Formula	Space group	Case	Functional	Remark	Isotropic ²⁷Al hyperfine coupling a [MHz]	Axial ²⁷Al hyperfine coupling b (A∥ = a + 2b) [MHz]
α-alumina	R-3c	molybdenum incorporated on the aluminum sublattice, charge 0, spin 3/2, about C3 symmetry, nucleus: Al with 6 O at 1.82 to 1.99 Å, 3.27 Å from the atom with the most spin, mean of 3 alike	HSE06 hybrid DFT	the isotropic part lacks core polarization	5.27	0.67
wurtzite aluminum nitride	-	complex of oxygen incorporated on the nitrogen sublattice and yttrium incorporated on the aluminum sublattice, charge 0, spin 1/2, about C1 symmetry, nucleus: Al with 4 N at 1.86 to 1.90 Å, 3.09 Å from the atom with the most spin	DD-PBE0 on HSE06 geometries	this charge is never the stable one; the isotropic part lacks core polarization	34.5	2.15